Computed values

initially unpassivated 4H-SiC(11-20) with 14.9 nm⁻² adsorbed H, reaction 1/2 H2(g) → H(surface), 1.07 nm² surface cell / RPBE//r²SCAN+rVV10 (remark: r2SCAN+rVV10 missed its lab check on metals) / mean differential reaction energy over the range from zero to this coverage -1.11 eV / coverage-averaged reaction energy, 11.2 nm⁻² → this coverage -1.11 eV